Simulation summary

When the neutral Al_Fe defect in Fe2AlB2 MAB phase (supercell size: 25 atoms, reference: pure elements) is calculated with rSCAN (remark: doubtful: it includes the strain energy of another functional's geometry), the formation energy E_f is 2.03 eV.